DFT results

Crystal, Space group, Case, Theory, Result
ClCuLaO7Sb2, #123, at 3 GPa, HSE06, maximum spin magnetic moment on a single atom 0.783 Bohr magnetons
aluminum sulfide (Al3S2), #166, -, LDA, electronic density of states near the Fermi level (within about 0.2 eV) 0.366 states/eV per atom
scandium silver sulfide (ScAgS2), #156, -, r2SCAN, bulk modulus B 74 GPa
AuCoIn6NiPd, #6, +1.5% (001) biaxial strain, PBEsol, mean atomic volume 19.3 A^3/atom